Computed values

| Compound | Symmetry | System | Theory | Result |
|---|---|---|---|---|
| CoFe | Cmmm | (100) surface, 7.0 Å film | GGA-PBEsol | mean distance to the nearest neighbour 2.365 Å; distance between the film's outermost nuclei 5.502 Å; shortest distance between two atoms 2.340 Å |
| (110) MoNiSi surface | F-43m | d_slab = 9.9 Å | GGA-PBE | mean distance to the nearest neighbour 2.377 Å; distance between the film's outermost nuclei 7.971 Å; shortest distance between two atoms 2.322 Å |
| Hf4Se5S3 | - | sheet | DFT-LDA | mean distance to the nearest neighbour 2.563 Å; height between the outermost atoms 3.186 Å; lattice constant a 7.287 Å; lattice constant b 12.62 Å; mean distance from S to its 3 nearest neighbours 2.517 Å; mean distance from Se to its 3 nearest neighbours 2.641 Å |
| Ge2SbInS5 | P3m1 | 2D sheet, 2-layer | rVV10 | mean distance to the nearest neighbour 2.693 Å; height between the outermost atoms 28.15 Å; mean spacing of the layers 15.46 Å |
| (110) chalcopyrite CuAlSe2 surface | - | d_slab = 7.9 Å | GGA-PBEsol | mean distance to the nearest neighbour 2.353 Å; distance between the film's outermost nuclei 6.692 Å; shortest distance between two atoms 2.310 Å |
| WNi4 | I4/m | (001) surface, 3.6 Å film | GGA-PBE | mean distance to the nearest neighbour 2.401 Å; distance between the film's outermost nuclei 1.725 Å; shortest distance between two atoms 2.401 Å |
| (100) NbWO4 surface | Cmmm | d_slab = 10.4 Å | DFT-LDA | mean distance to the nearest neighbour 1.949 Å; distance between the film's outermost nuclei 9.742 Å; shortest distance between two atoms 1.842 Å |
| (111) VIr3 surface | Pm-3m | d_slab = 8.8 Å | GGA-PBEsol | mean distance to the nearest neighbour 2.544 Å; distance between the film's outermost nuclei 6.482 Å; shortest distance between two atoms 2.513 Å |
| (11-20) NaBiS2 surface | R-3m | d_slab = 8.0 Å | GGA-PBEsol | mean distance to the nearest neighbour 2.621 Å; distance between the film's outermost nuclei 5.969 Å; shortest distance between two atoms 2.560 Å |
| (100) CaAg2P2 surface | I4/mmm | d_slab = 4.2 Å | GGA-PBE | mean distance to the nearest neighbour 2.520 Å; distance between the film's outermost nuclei 2.178 Å; shortest distance between two atoms 2.317 Å |
| (001) PtGe2 surface | Pnnm | d_slab = 4.4 Å | r²SCAN | mean distance to the nearest neighbour 2.469 Å; distance between the film's outermost nuclei 3.026 Å; shortest distance between two atoms 2.454 Å |
| hcp Rh | P63/mmc | (0001) surface, 8.8 Å film | GGA-PBE | mean distance to the nearest neighbour 2.682 Å; distance between the film's outermost nuclei 6.525 Å; shortest distance between two atoms 2.682 Å |